the reaction Co(iPr-dad)2* → Co(CH3CH(CH3)NCHCNCH(CH3)CH3)(iPr-dad)* + H* on Si-terminated CoSi2(111) precovered with 6.1 H per nm², 1.49 nm² cell, iPr-dad: 1,4-diisopropyl-1,4-diazabutadiene
functional: harmonic transition-state theory on RPBE//rev-vdW-DF2
remark: may be too fast, as any rise to the separated fragments isn't counted; the reactant is unbound in this method, so this means little
log10 of the rate constant of the forward reaction in s⁻¹ at 200 °C: 0.4
log10 of the rate constant of the forward reaction in s⁻¹ at 300 °C: 2.6
log10 of the rate constant of the forward reaction in s⁻¹ at 400 °C: 4.1

reaction Ni(tmeda)Cl2* → Ni(tmeda)Cl* + Cl* on Al/Ni-terminated NiAl(110) precovered with 6.1 Cl per nm², 1.64 nm² cell, tmeda: tetramethylethylenediamine
functional: harmonic transition-state theory on rev-vdW-DF2
remark: this method missed its lab check on clean surfaces' barriers; the barrier may be too high, as the path starts above the reactants' lowest state; the layer rearranges into a higher form than its reference, and a lower one may exist; the search may have missed a lower arrangement of the layer; no saddle was found on the path; may be too fast, as any rise to the separated fragments isn't counted
log10 of the rate constant of the forward reaction in s⁻¹ at 200 °C: 7.8
log10 of the rate constant of the forward reaction in s⁻¹ at 300 °C: 8.9
log10 of the rate constant of the forward reaction in s⁻¹ at 400 °C: 9.6

the reaction RhCp(CO)2* + O* → RhCp(CO)* + CO2* on Rh(211) precovered with 7.9 O per nm², 1.78 nm² cell
functional: harmonic transition-state theory on optB88-vdW//rev-vdW-DF2
remark: the same calculation in rev-vdW-DF2 missed its lab check on clean surfaces' barriers; the layer rearranges into a higher form than its reference, and a lower one may exist; an adsorbate's ring lies on the surface, and has nearly left its metal; the barrier may be too low, as DFT didn't follow the whole path; may be too fast, as any rise to the separated fragments isn't counted
lg(kf/s⁻¹) at 200 °C, site-normalised, unit coverages: -2.2
lg(kf/s⁻¹) at 300 °C, site-normalised, unit coverages: 0.5
lg(kf/s⁻¹) at 400 °C, site-normalised, unit coverages: 2.4

splitting of SiHOC(CH3)(CHC(CH3)(O))* on Ru(10-11) into co-product adsorbates acetylacetonate (acac*) and SiH*, acac: acetylacetonate
functional: harmonic transition-state theory on RPBE//rev-vdW-DF2
log10 of the rate constant of the forward reaction in s⁻¹ at 200 °C: 7.1
log10 of the rate constant of the forward reaction in s⁻¹ at 300 °C: 8.0
log10 of the rate constant of the forward reaction in s⁻¹ at 400 °C: 8.7

conversion of adsorbed cod and O into adsorbed cyclo[CH2CH2CHCHCH2CHCHCH] and OH on Pt(111), cod: 1,5-cyclooctadiene
functional: harmonic transition-state theory on rev-vdW-DF2
remark: this method missed its lab check on barriers
lg(kf/s⁻¹) at 200 °C, site-normalised, unit coverages: 3.7
lg(kf/s⁻¹) at 300 °C, site-normalised, unit coverages: 5.3
lg(kf/s⁻¹) at 400 °C, site-normalised, unit coverages: 6.5
log10 of the reverse rate coefficient in s⁻¹ per surface site at 300 °C, for unit coverages of the reacting species: 2.4

Al(C2H5)3* + RuF5* → Al(C2H5)3F* + RuF4* on RuAl(110) (Al/Ru termination)
functional: harmonic transition-state theory on rev-vdW-DF2
remark: this method missed its lab check on barriers; further bonds break past the saddle
lg(kf/s⁻¹) at 200 °C, site-normalised, unit coverages: 7.1
lg(kf/s⁻¹) at 300 °C, site-normalised, unit coverages: 7.9
lg(kf/s⁻¹) at 400 °C, site-normalised, unit coverages: 8.5

reaction Ir(MeCp)(cod)* → Ir(MeCp)* + cod* on Ir(100), cod: 1,5-cyclooctadiene
functional: harmonic transition-state theory on r²SCAN+rVV10//rev-vdW-DF2
remark: the same calculation in rev-vdW-DF2 missed its lab check on barriers; the path may rise further; only an estimate, as no saddle converged
log10 of the rate constant of the forward reaction in s⁻¹ at 200 °C: -1.3
log10 of the rate constant of the forward reaction in s⁻¹ at 300 °C: 1.3
log10 of the rate constant of the forward reaction in s⁻¹ at 400 °C: 3.1
log10 of the reverse rate coefficient in s⁻¹ per surface site at 300 °C, for unit coverages of the reacting species: -32.9
log10 of the reaction probability per gas-surface collision at 300 °C: 0.0

bond-breaking step MoO2F2* → MoO2F* + F* on fluorine-precovered molybdenum (110), 10.7 F nm⁻², supercell area of 1.12 nm²
functional: harmonic transition-state theory on r²SCAN+rVV10//rev-vdW-DF2
remark: the same calculation in rev-vdW-DF2 missed its lab check on clean surfaces' barriers; the layer rearranges into a higher form than its reference, and a lower one may exist; the layer has a lower arrangement that the search missed; the saddle has no imaginary mode on a rigid slab; an earlier saddle may be higher; may be too fast, as any rise to the separated fragments isn't counted
log10 of the rate constant of the forward reaction in s⁻¹ at 200 °C: 12.9
log10 of the rate constant of the forward reaction in s⁻¹ at 300 °C: 12.8
log10 of the rate constant of the forward reaction in s⁻¹ at 400 °C: 12.8